## Pca2_1 HfO₂ (001) slab in vacuum (6 cation layers), polar along c, 2 F⁻_ads (positive face) and 2 F_O (negative face) per 26 Å² surface cell, polarity labels refer to the as-cut slab
r2SCAN+rVV10 results
remark: not checked against measurements; the film left that phase as it relaxed, and what it became depends on the search
excess stress per surface in the direction of the 5.01 Å cell edge (positive values tensile): -0.58 N/m
excess stress per surface transverse to the 5.01 Å cell edge (positive values tensile): 1.18 N/m
magnitude of the shear component of the excess stress per face along the 5.01 Å axis: 1.16 N/m